Simulation summary

With r²SCAN+U, we obtain for Sr2SmCu2NbO8 (I4/mcm, tetragonal) a per-atom electron population of the occupied O(2p) states of 5.1 and a VBM-referenced center of mass of the occupied O 2p partial DOS of -2.78 eV.

With HSE06 hybrid DFT, we obtain for Nb3Mo(PO4)6 (R3, rhombohedral) a calculated electronic band gap of 1.70 eV.